ordered Zr0.5Ti0.5Si in Cmmm (on the lattice of NbTiSi2) was studied in PBEsol, where its computed band gap equals 0.00 eV.

CoMgAl4O8 in F-43m was studied in HSE03, where its computed band gap equals 4.76 eV.